Crystal, Space group, System, Functional, Remark, Result
Cu3TaTe2Se2, No. 35, -, HSE06 hybrid DFT, -, computed band gap 1.83 eV
TiVTc2, Fm-3m, "double counting: fixed, bands: r2scan, kelvin: 600", r²SCAN+DMFT at 600 K with a fixed double counting, -, "magnetic ions' share of the states at the poorer edge of the gap by DMFT, taken as 0 if there is no gap or a wide band sets it 0.00 %"
FeIr7, No. 225, "double counting: fixed, kelvin: 600", "r²SCAN+DMFT at 600 K with a fixed double counting, paramagnetic", -, paramagnet's gap by DMFT 0.0 eV; largest instantaneous local moment along one axis by DMFT 2.09 μB
mazorite (barium orthophosphate), -, -, r²SCAN+rVV10, -, bulk modulus 87 GPa
CdMn2O4 (cadmium manganite), No. 141, -, r2SCAN meta-GGA, -, energy of formation -1.87 eV/atom
Hg3Te2Cl2 (301) surface, No. 199, -, r²SCAN+rVV10, perhaps lowered by a distortion, surface energy 0.39 J/m2
Ca6Si6O17(OH)2, No. 2, species: H2O, r2SCAN meta-GGA, -, energy to give off H2O 0.66 eV per molecule; mass that the first step gives off as H2O 2.5 %
Gd3Co2Ge4 (100) surface, No. 12, -, r2SCAN meta-GGA, -, surface energy 1.25 J/m2